First-principles data

Formula, System, Method, Remark, Result
clean TiN(100) surface, "reaction Ru(tmm)(CO)3 → Ru(tmm)(CO)2* + CO* (Ru(tmm)(CO)3 = tricarbonyl(trimethylenemethane)ruthenium) at a full inhibitor layer of pyrrole (bound by pyrrole → C4H4N* + ½ H2; 3.9 per nm²), less one molecule per cell,, 1.78 nm² supercell, gas pressure 10 Pa", transition-state theory on r2SCAN+rVV10, "not checked against measurements; no saddle was found; the inhibitors move aside, over an unknown barrier; the product can fall back, so it assumes a further step that takes 1 s; the products lie above the transition state; with estimated vibrations", "lg(r_net / s⁻¹) per site, competing pathways excluded, T = 150 °C -14.7; lg(r_net / s⁻¹) per site, competing pathways excluded, T = 250 °C -14.0; lg(r_net / s⁻¹) per site, competing pathways excluded, T = 350 °C -13.9"
"amorphous HfO2 with 6.7 OH/nm², functionalized by O-H* + MoO2Cl2 → O-MoO2Cl* + HCl", "reaction MoO2Cl* + H2 → MoHO2* + HCl, 1.19 nm² supercell, gas pressure 10 Pa", transition-state theory on HSE06-D3(BJ)//r2SCAN+rVV10, not checked against measurements; no saddle was found; one patch of a glass that a learned potential made, "lg(r_net / s⁻¹) per site, competing pathways excluded, T = 150 °C -11.9; lg(r_net / s⁻¹) per site, competing pathways excluded, T = 250 °C -9.0; lg(r_net / s⁻¹) per site, competing pathways excluded, T = 350 °C -7.0; lg(r_net / s⁻¹) per site, competing pathways excluded, T = 450 °C -5.5"
bare (111) face of copper, "reaction Hf(NMe2)4 → Hf(NMe2)3* + NMe2* (Hf(NMe2)4 = tetrakis(dimethylamido)hafnium) at a full inhibitor layer of acetic acid (bound by AcOH → C2H3O2* + ½ H2; 6.7 per nm²), less one molecule per cell,, 1.48 nm² supercell, gas pressure 10 Pa", transition-state theory on rev-vdW-DF2//r2SCAN+rVV10, "not checked against measurements; the inhibitors move aside, over an unknown barrier; the product can fall back, so it assumes a further step that takes 1 s; with estimated vibrations", "lg(r_net / s⁻¹) per site, competing pathways excluded, T = 150 °C -18.0; lg(r_net / s⁻¹) per site, competing pathways excluded, T = 250 °C -18.1; lg(r_net / s⁻¹) per site, competing pathways excluded, T = 350 °C -18.2"
amorphous SiO2 surface bearing 4.1 OH groups per nm², "reaction O-H* + Ru(EtCp)2 → O-Ru(EtCp)* + EtCpH (Ru(EtCp)2 = bis(ethylcyclopentadienyl)ruthenium) at a full inhibitor layer of pivalic acid (bound by tBuCOOH + OH* → C5H9O2* + H2O; 2.8 per nm²), 1.45 nm² supercell, gas pressure 10 Pa", transition-state theory on optB88-vdW//r2SCAN+rVV10, not checked against measurements; one patch of a glass that a learned potential made; the slab has a lower form; with estimated vibrations, "lg(r_net / s⁻¹) per site, competing pathways excluded, T = 150 °C -30.3; lg(r_net / s⁻¹) per site, competing pathways excluded, T = 250 °C -25.2; lg(r_net / s⁻¹) per site, competing pathways excluded, T = 350 °C -21.6"
a-Si3N4 surface bearing 4.3 NH2 groups and 4.3 NH groups per nm², "reaction N-H* + Si(nPr)Cl3 → N-Si(nPr)Cl2* + HCl (Si(nPr)Cl3 = trichloro(propyl)silane), 1.16 nm² supercell, gas pressure 10 Pa", transition-state theory on HSE06-D3(BJ)//r2SCAN+rVV10, r2SCAN+rVV10 missed its lab check on sticking probabilities; its edge-sharing tetrahedra may be unusually reactive; one patch of a glass that a learned potential made; the slab has a lower form, "lg(r_net / s⁻¹) per site, competing pathways excluded, T = 150 °C 0.0; lg(r_net / s⁻¹) per site, competing pathways excluded, T = 250 °C -0.6; lg(r_net / s⁻¹) per site, competing pathways excluded, T = 350 °C -0.9; lg(r_net / s⁻¹) per site, competing pathways excluded, T = 450 °C -1.2"
bare Ru(0001), "reaction HfCp(NMe2)3 → C11H22HfN3* + H* (by C-H scission; HfCp(NMe2)3 = (cyclopentadienyl)tris(dimethylamido)hafnium) at a full inhibitor layer of butanal (bound by butanal → C4H7O* + ½ H2; 3.8 per nm²), 1.57 nm² cell, gas at 10 Pa", transition-state theory on optB88-vdW//r2SCAN+rVV10, "not checked against measurements; a product has no bond to the surface, and might desorb; an unconfirmed saddle; assumes that the H is carried off; with estimated vibrations", "lg(r_net / s⁻¹) per site, competing pathways excluded, T = 150 °C -7.7; lg(r_net / s⁻¹) per site, competing pathways excluded, T = 250 °C -7.6; lg(r_net / s⁻¹) per site, competing pathways excluded, T = 350 °C -7.4"
amorphous Ta2O5 with 4.7 OH per nm², "reaction O-H* + Ru(tmm)(CO)3 → O-Ru(CO)3(tmm·H)* (Ru(tmm)(CO)3 = tricarbonyl(trimethylenemethane)ruthenium) at a full inhibitor layer of acetylacetone (enol) (bound by Hacac + OH* → C5H7O2* + H2O; 3.1 per nm²), 1.27 nm² cell, gas at 10 Pa", transition-state theory on rev-vdW-DF2//r2SCAN+rVV10, "not checked against measurements; one patch of a glass that a learned potential made; the product can fall back, so it assumes a further step that takes 1 s; the slab has a lower form; with estimated vibrations", "lg(r_net / s⁻¹) per site, competing pathways excluded, T = 150 °C -18.5; lg(r_net / s⁻¹) per site, competing pathways excluded, T = 250 °C -17.7; lg(r_net / s⁻¹) per site, competing pathways excluded, T = 350 °C -17.1"
bare (110) face of tungsten, "reaction Mo(NtBu)2(NMe2)2 → Mo(NtBu)2(NMe2)* + NMe2* (Mo(NtBu)2(NMe2)2 = bis(tert-butylimido)bis(dimethylamido)molybdenum) at a full inhibitor layer of butanal (bound by butanal → C4H7O* + ½ H2; 4.0 per nm²), less one molecule per cell,, 1.48 nm² supercell, gas pressure 10 Pa", transition-state theory on r2SCAN+rVV10, "not checked against measurements; the inhibitors move aside, over an unknown barrier; the product can fall back, so it assumes a further step that takes 1 s; with estimated vibrations", "lg(r_net / s⁻¹) per site, competing pathways excluded, T = 150 °C -15.0; lg(r_net / s⁻¹) per site, competing pathways excluded, T = 250 °C -13.5; lg(r_net / s⁻¹) per site, competing pathways excluded, T = 350 °C -13.9"
bare (110) face of molybdenum, "reaction MoO2Cl2 → MoO2Cl* + Cl* at a full inhibitor layer of methoxytrimethylsilane (bound by SiMe3(OMe) → SiC4H11O* + ½ H2; 2.6 per nm²), 1.54 nm² supercell, gas pressure 10 Pa", transition-state theory on rev-vdW-DF2//r2SCAN+rVV10, "not checked against measurements; an unconfirmed saddle; the product can fall back, so it assumes a further step that takes 1 s; with estimated vibrations", "lg(r_net / s⁻¹) per site, competing pathways excluded, T = 250 °C 3.1; lg(r_net / s⁻¹) per site, competing pathways excluded, T = 400 °C 2.4; lg(r_net / s⁻¹) per site, competing pathways excluded, T = 550 °C 2.0"
amorphous Al2O3 surface bearing 7.2 OH groups per nm², "reaction Mo(cht)(CO)3 → Mo(cht)(CO)2* + CO (Mo(cht)(CO)3 = tricarbonyl(cycloheptatriene)molybdenum) at a full inhibitor layer of acetic acid (bound by AcOH + OH* → C2H3O2* + H2O; 5.4 per nm²), less one molecule per cell,, 1.11 nm² supercell, gas pressure 10 Pa", transition-state theory on ωB97M-V//r2SCAN+rVV10, not checked against measurements; a spectator ligand has slipped on or left its metal; one patch of a glass that a learned potential made; the reference layer relaxed to a lower form; the slab has a lower form; with estimated vibrations, "lg(r_net / s⁻¹) per site, competing pathways excluded, T = 150 °C -20.2; lg(r_net / s⁻¹) per site, competing pathways excluded, T = 250 °C -16.8; lg(r_net / s⁻¹) per site, competing pathways excluded, T = 350 °C -14.4"